DFT results

With rVV10, we obtain for a free-standing 2D crystal of Cl6Na2Zr in R-3 (thickness 1 layer) an ionization energy of 8.27 eV.

Calculations on a H6K2Mn(110) slab in Fm-3m (slab thickness = 11.4 Å) with HSE06 yield a calculated band gap Eg of 4.16 eV.

Calculations on an AlY2(001) slab in Pnma (slab thickness = 18.7 Å) with PET-OMat-S (machine-learned potential) yield a surface formation energy of 1.14 J/m^2.

With r²SCAN, we obtain for CoGa3Ge2Sc3 in P31m a density of states within about 0.4 eV of the Fermi energy of 0.336 states/eV per atom.

Calculations on a thin film exposing the (11-20) face of Mn3N (thickness of about 8 Å, with substitution of the outermost Mn by Re) with PBEsol yield a density of states within about 0.2 eV of the Fermi energy of 0.927 states/eV per atom.

Calculations on a neutral Ti-on-Mo antisite defect in MoSi4Ti3 in Pm (32-atom simulation cell, with respect to the elemental phases) with MACE-MPA-0 (machine-learned potential) yield an energy of formation of -0.91 eV.

Calculations on Al4GaPSb4 in Imm2 with PET-MAD-S 1.6 (machine-learned potential) (remark: without LO-TO splitting) yield a highest optical phonon frequency at Γ of 405 cm⁻¹.

With PBEsol+DMFT, we obtain for Co4Cu in R-3m a calculated band gap Eg of 0.00 eV.

With PET-OMat-S (machine-learned potential), we obtain for a ClKMoO5P(100) slab in P4/nmm (slab thickness = 9.7 Å) a surface formation energy of 0.45 J/m^2.

Calculations on a neutral Sc vacancy (15-fold site) in As3Sc5 in P63/mcm (48-atom simulation cell) with LDA yield a density of states within about 0.4 eV of the Fermi energy of 0.813 states/eV per atom.

Calculations on GeK2MgS4 in I-42m with mBEEF (remark: doubtful: it includes the strain energy of another functional's geometry) yield an E_f of -1.21 eV per atom.

Calculations on VNbO4 in C2/m with N12 yield a largest local magnetic moment (spin contribution) of 1.740 μ_B.

Calculations on IrNbO9W in P3 with HSE06 yield a density of states within about 0.4 eV of the Fermi energy of 0.240 states/eV per atom.

With rev-vdW-DF2, we obtain for AlFeMn in P4/nmm a density of states within about 0.2 eV of the Fermi energy of 1.034 states/eV per atom, a spin polarization around the Fermi energy of 33.18 % and a largest local magnetic moment (spin contribution) of 1.684 μ_B.

With SOGGA, we obtain for a W-on-Zr substitution in NiZn3Zr2 in P63/mmc (1 of 12 replaced) a substitutional energy of 1.49 eV.

With PBEsol, we obtain for a Ni-on-Mn substitution (site 1 of 2) in CMn2ScSi2Y in Cm (1 of 8 replaced) a density of states within about 0.4 eV of the Fermi energy of 0.679 states/eV per atom, a spin polarization around the Fermi energy of -1.37 %, a total spin magnetic moment of the cell of 0.500 μ_B and a largest local magnetic moment (spin contribution) of 0.169 μ_B.